Calculated properties

| Formula | Symmetry | Case | Method | Remark | Result |
|---|---|---|---|---|---|
| SrRh2B2 | Fddd | C substituting for B, 1 in 12 | r2SCAN+D3(BJ)-ATM | - | DOS within ~0.4 eV of EF 0.242 states/eV per atom |
| Ba3MgO | Pm-3m | - | AM05 | - | DOS within ~0.4 eV of EF 0.938 states/eV per atom |
| Fe2Si (diiron silicide) | P-3m1 | Pt on the Si site, 1/12 substitution | BEEF-vdW | - | DOS within ~0.4 eV of EF 0.749 states/eV per atom; spin polarisation of the electronic states near the Fermi level 20.14 %; total spin moment per cell 26.22 Bohr magnetons; maximum spin magnetic moment on a single atom 2.529 Bohr magnetons |
| Mo4Ni3 | Cmmm | Mn on the Mo site (15-fold site), 1/16 substitution | HISS | doubtful: the cells may be in different spin or electronic states, so their differences needn't come from the stated change | DOS within ~0.4 eV of EF 0.386 states/eV per atom |
| Er2RuAu3Sn2 | P-4m2 | - | r2SCAN | - | DOS within ~0.4 eV of EF 0.942 states/eV per atom; spin polarisation of the electronic states near the Fermi level -53.01 %; maximum spin magnetic moment on a single atom 2.823 Bohr magnetons |
| La2Ag3CuSn4 | P-4m2 | neutral Ag-on-Sn antisite (site 2 of 3), 30-atom cell | HSE06 | - | DOS within ~0.4 eV of EF 0.311 states/eV per atom |
| Ni9Al3C | P4/mmm | Pb on the Al site (site 1 of 2), 8.33% Pb doping | r2SCAN+rVV10+SOC | doubtful: the average over energy may be far from the value at the Fermi level itself, and can even change the other way | DOS within ~0.4 eV of EF 0.581 states/eV per atom |
| NbNi2Al | P6_3/mmc | Cd on the Al site, 1/8 substitution | HSEsol | doubtful: the average over energy may be far from the value at the Fermi level itself, and can even change the other way | DOS within ~0.4 eV of EF 0.351 states/eV per atom |
| Hf6MnAs2 | P31m | - | HSEsol | - | DOS within ~0.4 eV of EF 0.439 states/eV per atom; spin polarisation of the electronic states near the Fermi level -6.39 %; maximum spin magnetic moment on a single atom 2.872 Bohr magnetons |
| MgHf3N4 | Pm-3m | neutral missing Mg atom, 32-site supercell | HSE06 | doubtful | DOS within ~0.4 eV of EF 0.108 states/eV per atom |
| tetragonal diplatinum silicide | - | Re on the Pt site, 1/16 substitution | PBEsol | - | DOS within ~0.4 eV of EF 0.269 states/eV per atom |
| Fe6IrGa | R-3m | - | PBEsol | - | DOS within ~0.4 eV of EF 0.857 states/eV per atom; spin polarisation of the electronic states near the Fermi level -16.72 %; maximum spin magnetic moment on a single atom 2.473 Bohr magnetons |
| TiTa2Nb3C3 | R3 | Hf on the Ti site, 1/4 substitution | r2SCAN+D3(BJ)+SOC | - | DOS within ~0.4 eV of EF 0.495 states/eV per atom |
| ordered Fe3Ga0.5Al0.5 | P4/mmm | Ni on the Fe site (next to 4 Al and 8 Fe), 4.17% Ni doping | PBEsol | - | DOS within ~0.4 eV of EF 0.729 states/eV per atom; spin polarisation of the electronic states near the Fermi level -21.21 %; total spin moment per cell 52.42 Bohr magnetons; maximum spin magnetic moment on a single atom 2.354 Bohr magnetons |
| TaIrSi | Pnma | Ag on the Ta site, 25% Ag doping | OFR2 | - | DOS within ~0.4 eV of EF 0.523 states/eV per atom |
| SrZrCu10 | Pmmm | Ag on the Cu site (site 2 of 5), 1/20 substitution | r2SCAN+SOC | - | DOS within ~0.4 eV of EF 0.517 states/eV per atom |
| BaSr3Pd | Pm-3m | neutral missing Pd atom, 35-site supercell | HSE06 | - | DOS within ~0.4 eV of EF 0.726 states/eV per atom |
| Ag3Mn3VSe8 | R-3m | neutral missing Se atom (6-fold site), 30-site supercell | r2SCAN | - | DOS within ~0.4 eV of EF 0.334 states/eV per atom; spin polarisation of the electronic states near the Fermi level 95.31 %; total spin moment per cell 28 Bohr magnetons; maximum spin magnetic moment on a single atom 4.206 Bohr magnetons |
| CoNi2Ga6 | P-3m1 | Au on the Ni site, 1/8 substitution | MS1 | - | DOS within ~0.4 eV of EF 0.493 states/eV per atom |
| Au8Ag3In2 | Cmmm | - | LDA | - | DOS within ~0.4 eV of EF 0.309 states/eV per atom |
| lautite (CuAsS) | - | - | vdW-DF-cx | - | DOS within ~0.4 eV of EF 0.086 states/eV per atom |
| Ag3Cu | P4/nmm | Zn on the Ag site (site 3 of 3), 1/24 substitution | PBEsol | - | DOS within ~0.4 eV of EF 0.291 states/eV per atom |
| BaCa2LaNi | P4/mmm | neutral missing Ni atom, 30-site supercell | r2SCAN+rVV10 | - | DOS within ~0.4 eV of EF 0.933 states/eV per atom |
| 1T-SiTe2 | P-3m1 | Nb substituting for Si, 1 in 18 | rVV10 | doubtful | DOS within ~0.4 eV of EF 0.530 states/eV per atom |